Relaxed structures from a DFT study of the gas-phase protolysis RuCl4 + H2O2 → Ru(OOH)Cl3 + HCl

They can include metastable forms and fragments. Learned potentials proposed many of the starting structures.

A free molecule (3 Cl, 1 H, 2 O and 1 Ru atoms, singlet), relaxed in ωB97X-D3(BJ):
7
pbc="F F F"
Ru 0.333 0.26 -0.432
Cl -0.427 -0.003 -2.451
Cl 2.008 -1.006 0.153
Cl 1.438 2.146 -0.699
O -0.876 0.539 0.871
O -1.437 -0.771 0.88
H -1.038 -1.165 1.677

A free molecule (3 Cl, 1 H, 2 O and 1 Ru atoms, triplet), relaxed in ωB97X-D3(BJ):
7
pbc="F F F"
Ru 0.092 0.472 0.427
Cl -0.725 1.298 2.276
Cl 2.198 0.362 1.097
Cl -1.529 1.237 -0.929
O -0.214 -1.303 0.072
O 0.457 -1.101 -1.156
H -0.28 -0.965 -1.787

The reactants' complex (4 Cl, 2 H, 2 O and 1 Ru atoms, singlet), relaxed in ωB97X-D3(BJ):
9
pbc="F F F"
Ru 0.731 0.316 -0.651
Cl -0.8 0.705 -2.131
Cl 2.383 1.418 -1.601
Cl 0.666 1.48 1.206
Cl 1.68 -1.648 -0.568
O -1.869 -0.267 1.126
H -1.353 0.484 1.485
O -0.912 -0.896 0.288
H -0.525 -1.593 0.846
